DFT results

Calculations on a neutral Mo vacancy in ordered W0.5Mo0.5N (P3m1, no. 156) (36 atoms per supercell) with r2SCAN+SOC yield an electronic density of states near the Fermi level (within about 0.4 eV) of 0.506 states/eV per atom. Calculations on a Ga substitutional on Hf in GeHfO4 (F-43m, no. 216) (sublattice concentration 1/4) with r2SCAN+D3(BJ) yield a net magnetic moment of the simulation cell (spin only) of 1 μ_B and a largest local magnetic moment (spin contribution) of 0.191 μ_B. With SCAN, we obtain for a neutral As vacancy (site 2 of 3) in ordered InP0.4As0.6 (Cm, no. 8) (30 atoms per supercell) (remark: doubtful: the moment doesn't fit the electron count, so bands are partly filled on this k-mesh) a net magnetic moment of the simulation cell (spin only) of 0.875 μ_B and a largest local magnetic moment (spin contribution) of 0.086 μ_B. Calculations on ordered Sc0.75In0.25N (Cmmm, no. 65) with SevenNet-l3i5 (machine-learned potential) yield a ΔHf of -1.37 eV/atom. With PBEsol+D3(BJ), we obtain for Bi substituting for Sn in Mg2SnSiN4 (C2) (1 in 4) (remark: doubtful: it includes the strain energy of another functional's geometry) a ΔE_sub of 2.83 eV. Calculations on Sn2AlAu(11-20) surface (P-3m1, no. 164) (4.5-Å-thick slab) with GGA-PBEsol yield a work function φ of 4.39 eV. Calculations on AuCo3 (Pm-3m, no. 221) with MACE-MPA-0 (machine-learned potential) yield a bulk modulus of 180 GPa. Calculations on ordered Sb2Se1.5Te1.5 (Pm, no. 6) with PBE+D3(BJ) yield an average layer spacing d_avg of 12.21 Å. With HSE, we obtain for a P substitutional on Se in a sheet of ordered AlSe0.5S0.5 (sublattice concentration 1/9) (remark: doubtful) a calculated max. energy gap near EF of 1.259 eV and a net magnetic moment of the simulation cell (spin only) of 1 μ_B. Calculations on a Se substitutional on Cl in ordered KCl0.5Br0.5 (R-3m, no. 166) (25% Se substitution) with WC yield a net magnetic moment of the simulation cell (spin only) of 1 μ_B and a largest local magnetic moment (spin contribution) of 0.346 μ_B. Calculations on the (11-20) surface of Mg4SSe3 (P-6m2) (8.9 Å film) with r²SCAN yield an IP of 5.70 eV. With PET-OMAD-S (machine-learned potential), we obtain for a P substitutional on As (next to 4 Ga) in ordered Ga0.75Al0.25As (Amm2, no. 38) (sublattice concentration 1/16) a ΔE_sub of -0.14 eV.